DFT results

1. MgGeZn$_{2}$SO$_{3}$ [Pmm2, #25]: DFT (r2SCAN) (remark: doubtful: the cell and its end members may not have kept one structure) E$_{mix}$ (ref. MgGeZn$_{2}$O$_{4}$ and MgGeZn$_{2}$S$_{4}$, both Pmm2) 32.23 meV/atom